| Crystal | Case | Functional | Remark | Shortest Pd–Si distance around Pd (×4) [Å] | Force constant k of the Pd–Si stretch (4 nearest Si atoms) [eV/Å²] |
|---|---|---|---|---|---|
| 3C-SiC | Pd_{C} defect, charge state +2 | HSE06 hybrid DFT | from a small supercell, whose images affect the defect strongly | 2.22 | 13.7 |